When an ordered monolayer of the carboxylic acid C7H6O2 (R-COOH → RCOO* + ½ H2, R = phenyl) on bare (0001)-oriented cobalt surface (areal density 3.81 nm⁻², 2-molecule supercell) is calculated with r2SCAN+rVV10 on rev-vdW-DF2 geometries (remark: not checked against measurements; uncertain by about 0.2 μB), the change in the ferromagnetic slab's spin magnetic moment on monolayer formation is 0.4 μB per molecule.